Computed values

Compound & Symmetry & Case & Functional & Surface energy per unit area [J m-2] \\
\hline
Ta2O5 & Cmmm & (110) surface, 3.7 Å film & MACE-MPA-0 (machine-learned potential) & 0.6 \\
TiVGeSi$_{3}$(100) surface & C2 & slab thickness = 6.3 Å & PET-OMAD-S (machine-learned potential) & 2.0 \\
Mg$_{2}$PBr(11$\bar{2}$0) surface & R3m & slab thickness = 4.2 Å & DFT (PBE) & 0.3 \\
Ba$_{2}$CuO$_{3}$(001) surface & Immm & slab thickness = 6.5 Å & DFT (PBE) & 0.5 \\